Task: estimate the r2SCAN meta-GGA result for the (21-34) surface of Ga5Rh3GeO14 [R3] (remark: may be polar).
Answer: surface energy 1.43 J m-2

Task: estimate the RPBE result for a (10-1)-oriented surface of Mn2Fe6GeAs7 [Pm] (slab: large).
Answer: RPBE ΔE_ads(*H) -0.31 eV, RPBE ΔE_ads(*S) -0.85 eV and RPBE adsorption energy of H relative to that of S 0.54 eV

Q: What does r2SCAN+rVV10, averaged at 300 K give for LiGaAlSbO6 [Pna21]?
A: The avg. mh* is 7.79 mₑ.

Task: estimate the r2SCAN meta-GGA result for ScFe4Zn [P63mc].
Answer: magnetization M 1.52 μB per atom